Relaxed structures from a DFT study of these cases:
- an N dangling bond (backed by two Al and one Ga) with S in place of the N near the interface of SiO2 on the polar faces of Al0.25Ga0.75N
- an N dangling bond (backed by two Al and one Ga) near the interface of SiO2 on the polar faces of Al0.25Ga0.75N

They can include metastable forms and reference structures, such as a clean host or a free molecule. Learned potentials proposed many of the starting structures, and made any amorphous part.

A periodic cell (Al20Ga59H5N74O73SSi33), relaxed in HSE06:
265
Lattice="11.4786 0 0 -0.4415 11.4701 0 0.8757 -0.6175 24.9292" pbc="T T T"
S 10.741 9.538 0.411
N 8.467 7.148 0.499
N 2.378 8.812 0.468
N 4.598 11.07 0.63
N 9.414 4.174 0.699
N 3.308 5.704 0.749
N 0.198 6.392 0.73
N 5.443 7.922 0.715
N 6.239 4.887 0.758
N 7.752 10.353 0.842
N 1.92 0.423 0.869
N 10.358 1.161 0.917
N 7.224 1.919 0.882
N 1.056 3.365 0.86
N 4.151 2.699 0.989
Ga 4.134 9.288 1.249
Ga 8.015 5.396 1.262
Ga 1.941 7.029 1.288
Ga 10.26 7.55 1.265
Ga 7.238 8.522 1.307
Al 1.216 10.08 1.307
Ga 6.771 0.103 1.352
Ga 3.757 0.865 1.361
Al 0.597 1.632 1.449
Ga 9.009 2.419 1.407
Ga 2.796 3.966 1.45
Ga 11.18 4.658 1.353
Al 5.03 6.167 1.397
Ga 5.916 3.178 1.522
Al 9.39 10.948 1.479
N 10.278 7.695 3.226
N 4.123 9.225 3.247
N 1.132 9.983 3.21
N 6.777 0.093 3.31
N 3.733 0.858 3.32
N 0.631 1.635 3.318
N 11.18 4.679 3.298
N 8.04 5.447 3.253
N 5.016 6.216 3.296
N 1.983 7.011 3.275
N 7.172 8.487 3.262
N 9.44 10.803 3.326
N 8.98 2.408 3.355
N 5.917 3.207 3.433
N 2.814 3.995 3.382
Ga 10.792 9.495 3.827
Ga 1.955 0.332 3.894
Ga 10.332 1.135 3.942
Ga 9.398 4.211 3.933
Al 6.328 4.976 3.937
Al 3.272 5.747 3.924
Ga 0.181 6.468 3.889
Ga 8.512 7.218 3.908
Al 5.438 7.986 3.877
Al 2.402 8.751 3.903
Ga 7.653 10.274 3.929
Ga 4.583 11.021 3.936
Ga 7.218 1.874 3.978
Ga 4.131 2.659 3.967
Ga 1.038 3.426 3.954
N 1.943 0.34 5.833
N 6.334 4.974 5.829
N 3.242 5.755 5.824
N 5.426 8.025 5.787
N 2.413 8.737 5.823
N 10.783 9.51 5.788
N 10.327 1.114 5.87
N 7.199 1.839 5.912
N 4.122 2.65 5.902
N 1.002 3.439 5.884
N 9.448 4.215 5.878
N 0.195 6.448 5.859
N 8.529 7.246 5.856
N 7.628 10.309 5.881
N 4.606 11.008 5.897
Al 1.936 6.98 6.43
Ga 9.442 10.777 6.441
Al 6.773 0.088 6.491
Ga 3.705 0.84 6.486
Ga 0.623 1.621 6.481
Ga 8.989 2.398 6.462
Ga 5.905 3.188 6.495
Ga 2.786 3.959 6.462
Al 11.191 4.693 6.458
Ga 8.088 5.464 6.523
Ga 5.02 6.248 6.508
Ga 10.313 7.746 6.454
Ga 7.182 8.507 6.504
Al 4.153 9.253 6.457
Ga 1.058 10.029 6.452
N 11.19 4.665 8.34
N 1.937 6.96 8.33
N 6.768 0.107 8.384
N 3.678 0.883 8.437
N 0.656 1.576 8.42
N 8.985 2.383 8.378
N 5.873 3.228 8.447
N 2.815 3.919 8.394
N 10.285 7.772 8.401
N 4.186 9.23 8.367
N 1.072 10.092 8.416
N 9.448 10.764 8.378
N 8.043 5.443 8.473
N 5.068 6.246 8.499
N 7.141 8.48 8.464
Al 4.122 2.676 8.938
Ga 0.123 6.462 8.936
Ga 2.388 8.762 8.912
Al 1.962 0.366 9.046
Ga 10.316 1.098 8.97
Ga 7.215 1.909 9.021
Ga 1.038 3.39 9.038
Ga 9.423 4.164 9.018
Ga 3.284 5.683 9.031
Ga 7.668 10.282 8.998
Ga 4.568 11.04 9.024
Al 6.327 4.952 9.138
Ga 8.523 7.239 9.102
Ga 10.785 9.536 9.075
Al 5.43 8.007 9.152
N 4.09 2.726 10.773
N 2.365 8.688 10.845
N 10.305 1.113 10.871
N 9.438 4.104 10.927
N 0.16 6.487 10.858
N 7.702 10.291 10.913
N 1.996 0.385 10.996
N 7.26 1.914 10.967
N 0.995 3.308 10.981
N 3.208 5.723 11.012
N 8.542 7.241 11.04
N 4.535 11.021 11.011
N 6.318 4.932 11.098
N 5.348 8.078 11.14
N 10.834 9.579 11.072
Al 1.88 6.953 11.163
Ga 6.799 0.111 11.508
Ga 3.806 0.999 11.488
Al 0.552 1.537 11.55
Al 9.027 2.367 11.543
Ga 11.201 4.673 11.521
Ga 9.439 10.83 11.538
Ga 5.825 3.08 11.569
Ga 2.752 3.891 11.643
Al 3.946 9.332 11.65
Ga 1.183 10.048 11.569
Ga 8.165 5.406 11.658
Ga 10.338 7.737 11.735
Ga 7.225 8.54 11.674
Ga 4.975 6.218 11.798
O 5.079 1.988 13.02
O 2.678 9.722 13.102
O 11.715 0.943 13.163
O 9.318 2.131 13.233
H 2.807 3.783 13.165
O 6.939 -0.076 13.276
O 11.378 5.152 13.254
H 10.546 7.852 13.253
O 8.691 5.255 13.373
O 7.536 8.915 13.439
O 4.969 6.065 13.625
O 9.085 11.039 13.71
Si 10.3 1.079 13.94
Si 7.503 10.407 14.021
Si 10.077 5.239 14.185
Si 5.202 2.274 14.63
O 3.26 7.697 14.66
Si 2.993 9.277 14.685
O 6.368 3.42 14.771
O 4.377 10.052 14.91
Si 4.127 6.355 14.966
O 3.723 2.703 15.123
O 10.16 3.998 15.211
O 2.989 5.217 15.22
O 10.08 6.546 15.175
O 5.616 1.017 15.54
O 10.627 1.454 15.474
O 6.921 10.472 15.538
O 1.15 3.224 15.669
Si 2.683 3.737 15.799
O 1.86 9.557 15.804
Si 5.379 10.919 15.834
O 7.738 5.584 15.89
Si 11.065 2.945 15.997
Si 7.112 4.07 16.066
O 5.026 6.556 16.339
Si 8.931 6.66 16.287
O 8.624 8.255 16.524
O 10.893 9.664 16.636
O 8.134 3.007 16.725
Si 0.939 9.39 17.147
O 5.922 4.253 17.151
O 4.916 10.576 17.33
O 2.976 3.772 17.363
Si 9.453 9.389 17.35
O 10.618 3.047 17.561
O 8.58 10.73 17.628
Si 5.567 5.743 17.671
O 9.443 6.166 17.741
O 1.028 7.92 17.872
Si 9.063 2.956 18.062
O 1.413 10.518 18.23
O 6.896 6.259 18.498
Si 3.095 4.591 18.726
O 4.362 5.606 18.727
O 9.867 8.918 18.845
Si 5.371 -0.456 18.883
O 8.873 1.579 18.857
O 1.784 5.519 18.921
Si 8.409 5.76 18.919
Si 8.459 0.034 18.959
O 4.474 0.886 19.075
O 8.569 4.15 19.055
O 6.888 -0.062 19.188
Si 1.352 7.047 19.227
O 4.447 9.719 19.744
Si 1.687 -0.417 19.767
O 3.325 3.408 19.785
O 2.611 7.778 19.914
O 2.119 1.123 20
Si 3.584 1.84 20.056
Si 9.943 9.838 20.188
O 11.191 10.85 20.191
O 8.896 6.47 20.279
O 11.566 6.89 20.254
O 8.655 10.789 20.264
Si 3.281 9.047 20.654
O 2.138 10.182 20.786
Si 10.172 7.116 21.041
O 10.009 8.701 21.309
O 4.401 1.928 21.442
O 5.694 -0.257 22.145
O 3.707 8.527 22.128
Si 5.252 1.213 22.59
O 10.083 6.476 22.558
O 5.376 4.207 23.249
O 6.105 8.645 23.227
O 6.486 1.961 23.332
O 11.486 4.333 23.297
O 1.677 7.292 23.255
O 10.232 1.971 23.381
O 8.797 4.15 23.416
O 2.779 4.659 23.381
O 7.389 6.27 23.398
O 10.193 10.462 23.435
O 1.549 0.803 23.52
Si 2.844 8.343 23.514
O 8.109 -0.549 23.627
O 4.67 6.61 23.586
O 8.713 8.34 23.61
O 2.347 9.899 23.609
Ga 5.944 10.382 23.57
Ga 7.04 3.722 23.729
Ga 1.242 5.578 23.697
Si 8.949 6.751 23.68
O 4.115 0.843 23.754
Si 10.229 3.504 23.808
Ga 11.269 0.602 23.851
Si 4.22 5.063 23.879
Si 6.149 7.234 23.872
Si 2.793 -0.032 24.034
Si 8.817 9.891 23.979
H 8.052 1.267 24.787
H 1.969 2.748 24.766
H 5.089 2.101 24.904

A periodic cell (Al20Ga59H5N74O73SSi33, charge +1, net moment 1 μB), relaxed in HSE06:
265
Lattice="11.4786 0 0 -0.4415 11.4701 0 0.8757 -0.6175 24.9292" pbc="T T T"
N 2.368 8.823 0.443
S 10.683 9.58 0.414
N 8.452 7.103 0.498
N 4.628 11.074 0.586
N 9.412 4.159 0.692
N 6.232 4.876 0.747
N 3.298 5.71 0.725
N 0.189 6.398 0.696
N 5.439 7.911 0.696
N 1.924 0.451 0.844
N 1.053 3.371 0.843
N 10.356 1.169 0.935
N 7.226 1.901 0.878
N 7.731 10.326 0.866
N 4.146 2.704 0.955
Ga 10.216 7.478 1.24
Ga 4.145 9.292 1.225
Ga 3.774 0.873 1.329
Ga 11.178 4.655 1.344
Ga 8.003 5.361 1.277
Ga 1.936 7.03 1.273
Ga 7.219 8.483 1.321
Al 1.256 10.121 1.27
Ga 6.758 0.1 1.385
Ga 8.998 2.426 1.429
Ga 2.796 3.971 1.436
Al 5.02 6.159 1.386
Al 0.604 1.647 1.46
Ga 5.907 3.168 1.513
Al 9.335 10.992 1.529
N 10.27 7.716 3.179
N 4.117 9.231 3.22
N 1.111 9.989 3.161
N 6.773 0.093 3.319
N 3.732 0.857 3.29
N 0.627 1.643 3.317
N 11.174 4.688 3.283
N 8.036 5.444 3.253
N 5.01 6.216 3.282
N 1.977 7.015 3.252
N 7.161 8.482 3.263
N 9.428 10.81 3.345
N 8.975 2.409 3.362
N 5.913 3.205 3.42
N 2.811 3.997 3.363
Ga 10.786 9.505 3.836
Ga 1.955 0.341 3.887
Ga 9.397 4.214 3.944
Al 6.319 4.974 3.939
Al 3.267 5.748 3.917
Ga 0.179 6.476 3.879
Ga 8.502 7.218 3.909
Al 5.424 7.984 3.878
Al 2.394 8.756 3.882
Ga 4.572 11.022 3.94
Ga 10.332 1.147 3.964
Ga 7.21 1.879 3.992
Ga 4.126 2.66 3.963
Ga 1.037 3.437 3.956
Ga 7.639 10.267 3.951
N 1.94 0.341 5.819
N 6.328 4.976 5.825
N 3.235 5.759 5.811
N 0.187 6.456 5.839
N 8.529 7.25 5.847
N 5.417 8.028 5.781
N 2.406 8.745 5.799
N 10.78 9.513 5.78
N 10.324 1.118 5.878
N 7.194 1.842 5.915
N 4.116 2.652 5.891
N 0.998 3.445 5.878
N 9.446 4.218 5.878
N 7.623 10.31 5.887
N 4.6 11.011 5.891
Al 1.932 6.987 6.423
Al 6.766 0.091 6.501
Ga 3.7 0.844 6.491
Ga 0.624 1.626 6.488
Ga 8.983 2.402 6.475
Ga 5.898 3.191 6.504
Ga 2.783 3.964 6.466
Al 11.188 4.699 6.461
Ga 8.082 5.466 6.528
Ga 5.012 6.25 6.513
Ga 10.309 7.749 6.462
Ga 7.175 8.506 6.512
Al 4.145 9.256 6.458
Ga 1.057 10.033 6.457
Ga 9.438 10.779 6.453
N 11.188 4.672 8.338
N 1.932 6.966 8.317
N 6.763 0.11 8.387
N 3.675 0.887 8.435
N 0.656 1.579 8.42
N 8.982 2.387 8.383
N 5.868 3.231 8.447
N 2.813 3.924 8.392
N 10.283 7.777 8.401
N 4.181 9.234 8.364
N 1.069 10.097 8.413
N 9.447 10.766 8.38
N 8.039 5.447 8.471
N 5.063 6.25 8.496
N 7.138 8.482 8.464
Al 4.118 2.68 8.947
Ga 0.124 6.468 8.943
Ga 2.383 8.763 8.92
Ga 10.314 1.101 8.979
Ga 7.211 1.913 9.032
Ga 1.035 3.394 9.044
Ga 9.421 4.169 9.025
Ga 3.277 5.69 9.036
Ga 7.665 10.285 9.006
Ga 4.563 11.043 9.034
Al 1.961 0.37 9.057
Al 6.322 4.956 9.144
Ga 8.52 7.242 9.109
Ga 10.784 9.541 9.087
Al 5.424 8.011 9.157
N 4.088 2.73 10.778
N 2.362 8.69 10.849
N 10.303 1.116 10.875
N 9.436 4.108 10.929
N 0.159 6.491 10.861
N 7.701 10.294 10.917
N 1.998 0.389 11.001
N 7.257 1.918 10.973
N 0.992 3.312 10.982
N 3.204 5.728 11.013
N 8.541 7.245 11.043
N 4.532 11.025 11.015
N 6.315 4.936 11.099
N 5.346 8.082 11.14
N 10.834 9.584 11.077
Al 1.877 6.957 11.186
Ga 6.798 0.114 11.516
Ga 3.808 1.006 11.508
Ga 11.199 4.676 11.526
Al 0.552 1.54 11.556
Al 9.026 2.371 11.55
Ga 5.822 3.085 11.578
Ga 2.749 3.896 11.649
Ga 1.184 10.053 11.586
Ga 9.438 10.834 11.553
Ga 8.163 5.41 11.665
Ga 10.336 7.742 11.742
Ga 7.223 8.544 11.679
Al 3.944 9.336 11.655
Ga 4.973 6.221 11.803
O 5.069 1.983 13.024
O 2.666 9.729 13.104
O 11.716 0.943 13.168
O 9.32 2.134 13.237
H 2.803 3.787 13.17
O 6.94 -0.074 13.281
O 11.38 5.158 13.257
H 10.548 7.857 13.26
O 8.693 5.256 13.376
O 7.538 8.916 13.441
O 4.966 6.068 13.627
O 9.087 11.041 13.707
Si 10.301 1.083 13.946
Si 7.504 10.407 14.025
Si 10.079 5.24 14.19
Si 5.197 2.271 14.637
O 3.25 7.698 14.653
Si 2.992 9.28 14.686
O 6.367 3.414 14.772
O 4.382 10.046 14.899
Si 4.121 6.358 14.968
O 3.721 2.704 15.133
O 10.16 3.998 15.213
O 2.988 5.217 15.223
O 10.081 6.548 15.178
O 5.61 1.012 15.544
O 10.626 1.453 15.48
O 6.924 10.472 15.542
O 1.149 3.224 15.675
Si 2.68 3.738 15.806
O 1.874 9.567 15.819
Si 5.379 10.914 15.829
O 7.736 5.584 15.893
Si 11.064 2.946 16.002
Si 7.109 4.07 16.066
O 5.021 6.564 16.34
Si 8.931 6.659 16.288
O 8.625 8.255 16.529
O 10.902 9.656 16.643
O 8.13 3.011 16.732
O 5.917 4.259 17.15
Si 0.949 9.396 17.155
O 4.91 10.562 17.325
O 2.968 3.779 17.372
Si 9.459 9.385 17.35
O 10.616 3.05 17.566
O 8.592 10.729 17.633
Si 5.566 5.749 17.668
O 9.443 6.168 17.744
O 1.055 7.932 17.89
Si 9.062 2.961 18.066
O 1.403 10.528 18.246
O 6.894 6.262 18.5
Si 3.099 4.596 18.732
O 4.363 5.614 18.73
Si 5.372 -0.455 18.87
O 8.874 1.583 18.864
O 1.79 5.524 18.948
Si 8.406 5.763 18.919
O 9.875 8.913 18.85
Si 8.46 0.038 18.953
O 4.468 0.884 19.06
O 8.571 4.153 19.065
O 6.888 -0.062 19.178
Si 1.366 7.055 19.241
Si 1.683 -0.406 19.779
O 3.336 3.412 19.793
O 4.448 9.732 19.755
O 2.124 1.13 20.02
Si 3.593 1.843 20.047
O 2.619 7.776 19.958
Si 9.94 9.838 20.183
O 11.191 10.847 20.227
O 8.892 6.48 20.282
O 11.571 6.914 20.264
O 8.655 10.792 20.264
Si 3.283 9.064 20.662
O 2.138 10.194 20.802
Si 10.171 7.124 21.034
O 9.994 8.712 21.329
O 4.435 1.916 21.426
O 5.794 -0.245 22.121
O 3.707 8.585 22.163
O 10.103 6.446 22.547
Si 5.288 1.203 22.566
O 5.368 4.193 23.241
O 6.172 8.646 23.219
O 6.503 1.956 23.343
O 11.503 4.274 23.298
O 2.779 4.676 23.346
O 1.642 7.305 23.259
O 10.203 1.92 23.392
O 8.812 4.158 23.417
O 7.381 6.236 23.38
O 1.543 0.82 23.496
Si 2.812 8.356 23.508
Ga 6.061 10.396 23.527
O 7.839 10.875 23.525
O 4.679 6.614 23.557
O 8.759 8.263 23.642
O 2.229 9.886 23.637
O 4.134 0.786 23.705
Ga 7.038 3.729 23.719
Ga 1.231 5.566 23.656
Si 8.952 6.657 23.664
O 10.376 10.287 23.68
Si 10.23 3.47 23.806
Ga 11.288 0.605 23.899
Si 4.219 5.07 23.853
Si 6.157 7.227 23.85
Si 2.786 -0.026 24.006
Si 8.854 9.786 24.042
H 1.965 2.754 24.75
H 8.064 1.264 24.784
H 5.098 2.12 24.871

A periodic cell (Al20Ga59H5N74O73SSi33, charge +2), relaxed in HSE06:
265
Lattice="11.4786 0 0 -0.4415 11.4701 0 0.8757 -0.6175 24.9292" pbc="T T T"
S 10.583 9.647 0.319
N 2.36 8.832 0.42
N 8.429 7.009 0.522
N 4.675 11.07 0.529
N 9.411 4.138 0.705
N 6.226 4.862 0.748
N 3.274 5.717 0.714
N 0.171 6.423 0.675
N 5.428 7.888 0.673
N 1.929 0.493 0.784
N 1.033 3.375 0.812
N 10.33 1.135 0.878
N 7.227 1.872 0.861
N 4.135 2.705 0.915
N 7.737 10.248 0.871
Ga 10.163 7.43 1.23
Ga 4.156 9.293 1.197
Al 1.277 10.167 1.195
Ga 3.797 0.871 1.284
Ga 11.183 4.669 1.345
Ga 7.988 5.317 1.345
Ga 1.922 7.043 1.27
Ga 7.206 8.402 1.326
Ga 6.768 0.067 1.388
Al 0.601 1.65 1.438
Ga 8.981 2.414 1.438
Ga 2.785 3.969 1.422
Al 4.998 6.148 1.384
Ga 5.894 3.144 1.497
Al 9.283 10.995 1.584
N 10.252 7.725 3.147
N 1.08 9.99 3.083
N 3.725 0.847 3.246
N 1.961 7.014 3.237
N 4.107 9.229 3.189
N 6.773 0.079 3.308
N 0.605 1.639 3.286
N 2.799 3.989 3.343
N 11.163 4.69 3.273
N 8.024 5.422 3.284
N 4.997 6.203 3.273
N 7.146 8.459 3.264
N 8.971 2.396 3.353
N 5.904 3.191 3.4
N 9.41 10.812 3.367
Ga 10.777 9.502 3.833
Ga 1.944 0.338 3.86
Al 3.251 5.742 3.912
Ga 0.166 6.481 3.877
Ga 8.49 7.21 3.923
Al 5.405 7.973 3.88
Al 2.377 8.761 3.853
Ga 4.561 11.016 3.929
Ga 10.327 1.147 3.987
Ga 7.2 1.869 3.994
Ga 4.114 2.649 3.952
Ga 1.028 3.436 3.951
Ga 9.396 4.201 3.96
Al 6.298 4.959 3.952
Ga 7.617 10.244 3.969
N 1.929 0.337 5.789
N 6.312 4.968 5.827
N 3.221 5.755 5.8
N 0.174 6.454 5.827
N 8.52 7.244 5.848
N 5.402 8.023 5.775
N 2.392 8.748 5.769
N 10.773 9.508 5.767
N 10.316 1.115 5.884
N 7.186 1.836 5.909
N 4.104 2.645 5.874
N 0.987 3.44 5.865
N 9.438 4.208 5.881
N 7.611 10.301 5.891
N 4.589 11.009 5.873
Al 1.921 6.988 6.415
Al 6.754 0.086 6.506
Ga 3.688 0.839 6.486
Ga 0.619 1.622 6.492
Ga 8.972 2.396 6.489
Ga 5.884 3.183 6.51
Ga 2.773 3.96 6.465
Al 11.18 4.696 6.465
Ga 8.07 5.458 6.535
Ga 4.996 6.245 6.519
Ga 10.3 7.747 6.469
Ga 7.159 8.497 6.521
Al 4.13 9.254 6.454
Ga 1.049 10.032 6.454
Ga 9.429 10.772 6.459
N 11.181 4.671 8.335
N 1.924 6.968 8.304
N 6.752 0.108 8.386
N 3.664 0.885 8.425
N 0.649 1.577 8.416
N 8.972 2.384 8.389
N 5.857 3.227 8.446
N 2.804 3.922 8.387
N 10.275 7.776 8.4
N 4.169 9.233 8.357
N 1.061 10.096 8.404
N 9.438 10.763 8.379
N 8.029 5.444 8.471
N 5.051 6.247 8.495
N 7.127 8.479 8.465
Ga 0.118 6.468 8.947
Ga 2.373 8.761 8.925
Ga 10.307 1.097 8.986
Ga 7.2 1.91 9.042
Al 4.108 2.677 8.952
Ga 1.028 3.393 9.049
Ga 9.414 4.168 9.032
Ga 3.264 5.691 9.04
Ga 7.656 10.283 9.012
Ga 4.552 11.042 9.039
Al 1.953 0.368 9.062
Ga 8.512 7.24 9.115
Ga 10.777 9.54 9.094
Al 6.312 4.954 9.151
Al 5.412 8.01 9.161
N 4.08 2.728 10.781
N 10.298 1.116 10.878
N 9.428 4.109 10.933
N 0.152 6.492 10.86
N 2.354 8.69 10.852
N 7.695 10.296 10.918
N 1.991 0.389 11.001
N 7.248 1.919 10.978
N 0.985 3.313 10.984
N 3.194 5.729 11.013
N 8.533 7.245 11.043
N 4.524 11.027 11.016
N 6.306 4.937 11.103
N 5.338 8.085 11.139
N 10.828 9.585 11.079
Al 1.868 6.958 11.201
Ga 6.791 0.114 11.522
Ga 3.8 1.007 11.517
Ga 11.191 4.677 11.533
Al 0.546 1.541 11.561
Al 9.02 2.371 11.556
Ga 5.813 3.086 11.589
Ga 1.178 10.054 11.598
Ga 9.431 10.835 11.566
Ga 2.742 3.896 11.655
Ga 8.155 5.411 11.673
Ga 10.328 7.743 11.745
Ga 7.215 8.545 11.683
Al 3.936 9.338 11.661
Ga 4.964 6.224 11.809
O 5.064 1.997 13.037
O 2.654 9.734 13.11
O 11.715 0.947 13.172
O 9.319 2.139 13.241
H 2.8 3.79 13.177
O 6.939 -0.073 13.285
O 11.375 5.169 13.259
H 10.545 7.86 13.262
O 8.69 5.266 13.383
O 7.543 8.919 13.441
O 4.954 6.086 13.632
O 9.089 11.046 13.704
Si 10.302 1.09 13.952
Si 7.508 10.409 14.026
Si 10.076 5.251 14.197
Si 5.199 2.284 14.652
O 3.239 7.713 14.67
Si 2.99 9.295 14.697
O 6.37 3.427 14.785
O 4.387 10.059 14.886
Si 4.116 6.374 14.978
O 3.727 2.72 15.157
O 10.158 4.009 15.218
O 2.987 5.231 15.238
O 10.079 6.561 15.184
O 10.624 1.464 15.486
O 6.933 10.477 15.544
O 5.616 1.02 15.551
O 1.15 3.233 15.677
Si 2.678 3.753 15.821
O 1.889 9.601 15.844
Si 5.386 10.919 15.821
O 7.738 5.603 15.908
Si 11.065 2.958 16.006
Si 7.108 4.089 16.078
O 5.022 6.584 16.346
Si 8.936 6.676 16.3
O 8.639 8.272 16.555
O 10.915 9.67 16.668
O 8.13 3.036 16.754
O 5.913 4.278 17.159
Si 0.962 9.418 17.177
O 4.92 10.552 17.317
O 2.945 3.8 17.393
Si 9.473 9.4 17.374
O 10.622 3.07 17.573
O 8.608 10.747 17.649
Si 5.566 5.77 17.674
O 9.45 6.186 17.758
O 1.08 7.95 17.904
Si 9.07 2.988 18.079
O 1.395 10.544 18.288
O 6.895 6.279 18.514
Si 3.102 4.616 18.75
O 4.362 5.638 18.736
Si 5.383 -0.434 18.848
O 8.886 1.61 18.882
Si 8.409 5.786 18.929
O 9.893 8.941 18.885
Si 8.47 0.066 18.957
O 4.466 0.899 19.015
O 1.794 5.543 19
O 8.585 4.178 19.089
O 6.895 -0.031 19.167
Si 1.38 7.082 19.258
Si 1.693 -0.385 19.818
O 3.36 3.428 19.809
O 4.466 9.774 19.772
Si 3.63 1.857 20.031
O 2.638 7.802 19.976
O 2.157 1.145 20.064
Si 9.941 9.867 20.213
O 8.892 6.517 20.293
O 11.579 6.981 20.28
O 8.661 10.827 20.278
O 11.206 10.864 20.302
Si 3.303 9.093 20.663
O 2.157 10.216 20.838
Si 10.174 7.156 21.046
O 4.544 1.911 21.374
O 9.97 8.746 21.383
O 5.984 -0.186 22.141
O 3.739 8.627 22.173
Si 5.377 1.235 22.545
O 10.145 6.41 22.528
O 1.628 7.344 23.237
O 6.234 8.636 23.199
O 6.578 2.027 23.337
O 5.302 4.161 23.252
O 11.551 4.246 23.322
O 2.749 4.709 23.328
O 1.499 0.767 23.408
O 10.135 1.973 23.378
O 7.301 6.125 23.352
O 8.154 10.726 23.426
O 8.884 4.38 23.489
O 4.666 6.629 23.54
Si 2.826 8.365 23.49
Ga 6.27 10.393 23.477
O 4.147 0.782 23.612
Ga 1.216 5.612 23.63
Si 8.939 6.359 23.636
Ga 7.004 3.834 23.73
O 8.737 8.032 23.692
O 2.205 9.883 23.65
Si 10.254 3.516 23.842
Si 4.185 5.09 23.845
Si 6.16 7.214 23.827
Si 2.796 -0.013 23.94
Ga 11.276 0.705 23.902
O 10.672 9.804 23.987
Si 8.943 9.53 24.081
H 1.955 2.802 24.72
H 8.061 1.276 24.768
H 5.085 2.15 24.833
